First-principles data

Formula & Case & Method & Remark & Result \\
\hline
the reaction Ir(acac)* → Ir* + acac* on Al/Ir-terminated IrAl(110) & acac: acetylacetonate & r2SCAN+rVV10//rev-vdW-DF2 & the same calculation in rev-vdW-DF2 missed its lab check; the saddle is mainly another motion than the bond's breaking & intrinsic activation energy of the surface step, from the adsorbed reactant 1.30 eV \\
interstitial H near the monoclinic HfO₂(001)/amorphous SiO₂ interface & 0.6 Å into the monoclinic HfO2 from interface 2, bonded to 1 O at charge +2, bonded to 1 Hf + 1 Si at charge -1, Fermi level at the VBM of monoclinic HfO2, against H2 molecules & r²SCAN & one site in one model; not checked against measurements & defect formation energy in charge state +2 -1.14 eV \\